DFT results

Compound, Symmetry, Theory, EPC constant λ calculated with r2SCAN
antiperovskite AlLa3N, "Pm-3m, No. 221", linear response in r2SCAN, 0.37